First-principles data

When RhPb7 [R-3] is calculated with r²SCAN, the formation energy from the elements is 0.00 eV/atom.